Task: estimate the transition-state theory on rev-vdW-DF2//r2SCAN+rVV10 (no better than guessing on published processes) result for the initial uptake of trichloro(cyclopentadienyl)hafnium after the inhibitor bis(dimethylamino)dimethylsilane (100 Pa; a full layer wherever it stays) on bare Ru(0001) versus amorphous HfO2 with 6.7 OH per nm² (precursor at 10 Pa) (remark: this method missed its lab check on sticking probabilities; first steps on ideal surfaces, not a film's selectivity; one patch of a glass that a learned potential made; this approach missed its lab check on selectivity; uptake on HfO2 is rough; uptake on Ru(0001) may be too high).
Answer: log10 of the uptake rate on Ru(0001) over that on HfO2 (150 °C) -0.2, log10 of the uptake rate on Ru(0001) over that on HfO2 (250 °C) -0.6 and log10 of the uptake rate on Ru(0001) over that on HfO2 (350 °C) -0.9